WPtNi [I4mm] / LDA / theoretical energy band gap: 0.00 eV
BaIrAlO6(11-20) [P312], 7.6 Å thick layer / TM (remark: doubtful: the gap is so narrow that the bands may be crossed or inverted) / theoretical energy band gap: 0.12 eV
Ba3SrPt3(0001) [R-3], 12.0 Å thick layer / SG4 / theoretical energy band gap: 0.00 eV
Nb4Ru5Ir(001) [P-1], 12.2 Å thick layer / PBEsol / theoretical energy band gap: 0.00 eV
FeAsTe [P21/c], (010) surface, 12.1 Å film / HSEsol / theoretical energy band gap: 1.30 eV
Ca4AgAu2Bi [R-3m] / vdW-DF-cx / theoretical energy band gap: 0.00 eV
MnCu3Te4 [P-43m] / LDA / theoretical energy band gap: 0.00 eV
ScRuIn, (10-10) film, about 11 Å thick (on the ordered crystal's own axes), with Cd for the outermost In / HSE06 / theoretical energy band gap: 0.00 eV
K2PuCl6(110) [C2/m], 11.7 Å thick layer / r2SCAN (remark: doubtful: the cells may be in different spin or electronic states, so their differences needn't come from the stated change) / theoretical energy band gap: 0.87 eV
CaHgSn(10-10) [P6_3mc], 8.3 Å thick layer / PBEsol / theoretical energy band gap: 0.00 eV
NbNi8, (100) film, about 11 Å thick ({110} on the underlying cubic axes), with Co for the outermost Ni / HSEsol / theoretical energy band gap: 0.00 eV
B4P2AsSb [Cm], (010) surface, 6.7 Å film / HSE03 / theoretical energy band gap: 1.05 eV
Zr3Au2Zn4 [C2/m], (001) surface, 21.0 Å film / BEEF-vdW / theoretical energy band gap: 0.00 eV
Cd3Se2Te(010) [Cc], 11.4 Å thick layer / HISS / theoretical energy band gap: 2.25 eV
ordered GaP0.5Sb0.5, (010) film, ~7 Å slab cut parallel to {11-20} of the hexagonal parent structure, with Al occupying the outermost Ga sites / HSE06 / theoretical energy band gap: 0.00 eV
MnCo2Se6 [C2/m] / HISS / theoretical energy band gap: 0.00 eV
Ag2CrGaF8(010) [Cmmm], 3.8 Å thick layer / HISS / theoretical energy band gap: 5.30 eV
HfW2TiO8 [Immm] / PBEsol / theoretical energy band gap: 0.00 eV
α-tin monosulfide / HSE06 / theoretical energy band gap: 1.19 eV; vs measured: band gap 1.08 eV (orthorhombic)
Co3Cu(11-20) [R-3m], 4.9 Å thick layer / PBEsol / theoretical energy band gap: 0.00 eV
BeZnTe2(110) [I-42d], 8.3 Å thick layer / PBEsol / theoretical energy band gap: 1.90 eV
PbCdSnS3 [P3m1] / HSE06 / theoretical energy band gap: 0.93 eV
CsK2Au3C6 [C2/m] / revPBE0 / theoretical energy band gap: 3.69 eV
ZrNb3C3 [R3m], (11-20) surface, 6.3 Å film / HSE06 / theoretical energy band gap: 0.00 eV